{"formula": "Pt(MeCp)Me3 adsorbed on AlN(0001), with NH2 on three in four of the top Al atoms and NH3 on the rest", "case": "adsorbed without dissociation, 1.00/nm²", "xc": "r²SCAN+rVV10", "remark": "the slab has an unscreened polarization field", "shortest nonbonded distance from adsorbate H to surface N [Å]": 2.58}